Calculated properties

Task: estimate the the study of adsorption in BEEF-vdW (on RPBE's structures) result for the (100) surface of CdGa2SnAs4 in I-4 (slab: large).
Answer: σ(E_ads) of OH from the BEEF-vdW ensemble 0.23 eV, σ(E_ads) of OOH from the BEEF-vdW ensemble 0.33 eV and BEEF-vdW error estimate for the adsorption energy of OH relative to that of OOH 0.19 eV

Q: What does DFT-r2SCAN give for Ta5Pd2 in I4/mmm?
A: The shear elastic modulus is 74 GPa and the Young's modulus is 198 GPa.